Q: What does HSE06 give for a Nb_{Al} center in L10 manganese aluminum (x_Nb = 12.5%)?
A: The D(E) averaged from about 0.4 eV below to about 0.4 eV above EF is 0.292 states/eV per atom, the near-EF spin polarization is -25.56 %, the net spin magnetisation per cell is 28.29 μB and the maximum atom-resolved spin moment is 3.965 μB.

Task: estimate the optB88-vdW result for the (11-20) facet of VCoSi (space group P63mc) (7.7 Å thin film) (remark: doubtful: it includes the strain energy of another functional's geometry).
Answer: specific surface energy 2.72 J/m2

Task: estimate the HSE06+D3 result for a two-dimensional structure of Al2S2Se (space group C2/m) (1 ML).
Answer: cleaving energy 0.26 J/m2

Q: What does HSEsol+SOC give for Ni7PdCu4Sn4 (space group Pmmm)?
A: The computed bandgap energy is 0.00 eV.

Q: What does HSE06 give for the (010) facet of CaMg3Zn (space group P21/m) (6.4 Å thin film) (remark: doubtful: it includes the strain energy of another functional's geometry)?
A: The specific surface energy is 0.72 J/m2.

Q: What does LDA give for Ti2RhNiSb2 (space group R3m)?
A: The D(E) averaged from about 0.2 eV below to about 0.2 eV above EF is 0.947 states/eV per atom.

Q: What does HISS give for the (11-20) facet of Li2BaSrSb2 (space group P-3m1) (4.8 Å thin film)?
A: The computed bandgap energy is 1.38 eV.

Task: estimate the rev-vdW-DF2 result for the (110) facet of La2InGa (space group Fm-3m) (10.8 Å thin film).
Answer: WF 3.08 eV

Task: estimate the r2SCAN+D3(BJ) result for BiSb5SeTe8 (space group Cm) (remark: doubtful).
Answer: electron effective mass 0.17 m0

Q: What does r2SCAN+SOC give for PdAu3In (space group Cmcm)?
A: The D(E) averaged from about 0.2 eV below to about 0.2 eV above EF is 0.310 states/eV per atom.

Q: What does r2SCAN give for GaAl7P4As4 (space group P1)?
A: The unit-cell edge length a is 3.943 Å, the b-axis length is 8.811 Å and the lattice parameter c is 10.43 Å.

Q: What does r2SCAN give for a Hf_{V} center in TiAl3-type VPt3 (1-in-9 replacement)?
A: The substitution energy is -1.88 eV.

Q: What does WC give for the (100) facet of AgSbS2 (silver antimony sulfide) (space group P4mm) (5.5 Å thin film)?
A: The electron affinity (EA) is 4.20 eV.

Q: What does optB88-vdW give for the (100) facet of SrAg3Ga (space group I4mm) (9.4 Å thin film)?
A: The WF is 3.81 eV.

Task: estimate the LDA result for a Mg_{Ti} center in MnTiVSe4 (space group P1) (1-in-4 replacement) (remark: doubtful: it includes the strain energy of another functional's geometry).
Answer: substitution energy 1.12 eV

Q: What does optB88-vdW give for a Cu_{Zn} center in LaZnC (space group C2/m) (1-in-8 replacement)?
A: The D(E) averaged from about 0.4 eV below to about 0.4 eV above EF is 0.706 states/eV per atom.

Task: estimate the LDA result for the (010) facet of MnFe2Co3 (space group Cmmm) (8.0 Å thin film).
Answer: D(E) averaged from about 0.2 eV below to about 0.2 eV above EF 1.280 states/eV per atom, near-EF spin polarization -27.25 % and maximum atom-resolved spin moment 3.159 μB

Task: estimate the r2SCAN result for GaPTe2Se2 (space group P1).
Answer: G_VRH 11.96 GPa, Young's modulus E in the Hill approximation 29.49 GPa, ν_VRH 0.233, longitudinal wave velocity of the polycrystalline aggregate 2.716 km/s, vt (polycrystal) 1.602 km/s and Debye temperature ΘD from the average sound velocity 169.1 K

Task: estimate the PBEsol result for the (100) facet of Rh3In (space group I4/mmm) (7.9 Å thin film).
Answer: D(E) averaged from about 0.2 eV below to about 0.2 eV above EF 1.240 states/eV per atom

Task: estimate the r2SCAN result for Ag2CuZn3 (space group Cmmm).
Answer: unit-cell edge length a 4.246 Å, b-axis length 12.75 Å, lattice parameter c 6.436 Å, theoretical density 9.064 g/cm3, average nearest-neighbor distance 2.589 Å and shortest interatomic contact 2.542 Å

Q: What does PBEsol give for CdHg3SeS3 (space group R3m)?
A: The formation energy per atom is -0.32 eV atom⁻¹.

Q: What does PBEsol give for Pb substituting for Al (14-fold site) in Fe4Al3Si (space group P4/mmm) (1 in 12)?
A: The D(E) averaged from about 0.4 eV below to about 0.4 eV above EF is 0.971 states/eV per atom, the near-EF spin polarization is -36.11 %, the net spin magnetisation per cell is 5.717 μB and the maximum atom-resolved spin moment is 0.626 μB.

Task: estimate the HSE06 result for Ca3LaRh4Sn8 (space group Cm).
Answer: formation energy per atom -0.80 eV atom⁻¹

Task: estimate the SG4 result for a Hg_{Cd} center in YbCdGe (space group P31m) (1-in-9 replacement) (remark: doubtful: it includes the strain energy of another functional's geometry).
Answer: substitution energy -0.05 eV

Task: estimate the vdW-DF-cx result for a Te_{Bi} center in wurtzite indium bismuthide (1-in-18 replacement) (remark: doubtful: it includes the strain energy of another functional's geometry).
Answer: substitution energy -0.30 eV

Q: What does Stillinger-Weber (force field) give for CdHg3ZnSe5 (space group Imm2)?
A: The G_VRH is 22.16 GPa, the Young's modulus E in the Hill approximation is 58.56 GPa, the ν_VRH is 0.321, the longitudinal wave velocity of the polycrystalline aggregate is 3.404 km/s, the vt (polycrystal) is 1.748 km/s and the Debye temperature ΘD from the average sound velocity is 194.6 K.

Task: estimate the r2SCAN+SOC result for a Mg_{Rh} center (12-fold site) in Rh2Al5 (space group P63/mmc) (1-in-8 replacement).
Answer: D(E) averaged from about 0.4 eV below to about 0.4 eV above EF 0.239 states/eV per atom

Task: estimate the PBEsol result for Mn2ZnO6 (space group P-31m).
Answer: elastic stiffness coefficient c13 100.9 GPa, elastic stiffness coefficient c33 191.0 GPa, elastic stiffness coefficient c44 57.75 GPa, maximum atom-resolved spin moment 1.921 μB, ν_VRH 0.307 and longitudinal wave velocity of the polycrystalline aggregate 7.006 km/s

Q: What does MACE-MPA-0 (machine-learned potential) give for a neutral Ti vacancy (site 1 of 2) in Ti3NbPt12 (space group P4/mmm) (32-atom cell, from the pure elements)?
A: The formation energy is 3.04 eV.

Task: estimate the HSE06 result for Mg2Ge2PSb3 (space group C2).
Answer: average distance between Sb and its 4 nearest neighbours 2.728 Å

Task: estimate the HISS result for the (110) facet of SrCaAuN (space group Cmcm) (10.8 Å thin film).
Answer: electron affinity (EA) 2.16 eV

Q: What does sX-LDA give for SrPb3Zr4Se12 (space group Pm)?
A: The computed bandgap energy is 1.10 eV.